B8 BaO, ε_[1-100] = -2.4%, uniaxial; rigid-ion Morse (force field); cell volume per atom 20.7 Å³/atom
ordered Mg0.5Cd0.5S (#122); PBEsol; cell volume per atom 23.6 Å³/atom